First-principles data

| compound | system | theory | Hirshfeld charge on Ba [e] | Hirshfeld charge on H [e] |
|---|---|---|---|---|
| gaseous BaH⁺ | singlet, cation of: barium monohydride | ωB97X-D3(BJ) | 1.31 | -0.32 |